Compound & Symmetry & Case & Theory & Remark & Result \\
\hline
ordered Sn0.5Ge0.5In2Te4 & C2/m & two-dimensional crystal, 1 layer thick & HSE06 & doubtful: the cells may differ in a second way, such as a distortion that only some of them made, so their differences needn't come from the stated change & calculated band gap 0.00 eV \\
Sc2Se3 & P21/m & (010) surface, 13.3 Å film & r2SCAN & - & electron affinity 4.41 eV \\
(100) Mo3Al8 surface & C2/m & 4.5 Å thin film & PBEsol & - & density of states within about 0.2 eV of the Fermi level 0.621 states/eV per atom \\
MgAgZn2 & I-4m2 & neutral antisite Ag on the Mg sublattice, periodic cell with 32 atoms & PBEsol & - & density of states within about 0.4 eV of the Fermi level 0.255 states/eV per atom \\
barium ruthenate & P63mc & F-for-O substitution, doped with 16.7% fluorine & r2SCAN & - & density of states within about 0.4 eV of the Fermi level 0.491 states/eV per atom \\
Sc4Pt2PdAg & R-3m & neutral missing Sc atom (8-fold site), relative to the pure elements, supercell of 32 atoms & r2SCAN+D3(BJ)-ATM & - & defect formation energy 2.11 eV \\
InGaSb2 & C222 & Cd substituting for In, 1 in 8 & OFR2 & doubtful: it includes the strain energy of another functional's geometry & substitution energy 0.09 eV \\
potassium nitride & P63/mcm & O-for-N substitution, site fraction 1/6 & PBEsol & - & density of states within about 0.4 eV of the Fermi level 0.783 states/eV per atom \\
Hg4BiS2Cl5 & P21 & Pb-for-Hg substitution (site 2 of 4), site fraction 1/8 & r2SCAN & doubtful & substitution energy -0.77 eV \\
In4PAs3 & R-3m & (10-10) surface, 5.7 Å film & LDA & doubtful: it includes the strain energy of another functional's geometry & surface energy 0.66 J/m² \\
(100) Sr2PtZn surface & P21/m & 11.5 Å thin film & N12 & - & work function 2.78 eV \\
(0001) Rh2Pt surface & P-3m1 & 6.6 Å thin film & r2SCAN+SOC & - & surface energy 2.45 J/m² \\
(001) Rb2SrSnTe4 surface & I-42m & 8.0 Å thin film & PBEsol+D3(BJ) & - & ionization potential 5.21 eV \\
Ga3Al2As5 & I-4m2 & - & HSE06 & - & energy of formation -0.54 eV per atom \\
Ga7As5Sb2 & Cm & Te-for-Sb substitution (site 1 of 2), site fraction 1/6 & HSE06 & - & calculated gap between filled and empty levels 0.000 eV \\
Ca2PtAu & P21/m & - & SevenNet-l3i5 (machine-learned potential) & - & bulk modulus 55 GPa \\